First-principles data

crystal  system  method  shortest bond from adsorbate N to surface Cu [Å]
N2 adsorbed on bare Cu(100)  coverage 0.99 per nm², intact  RPBE  2.07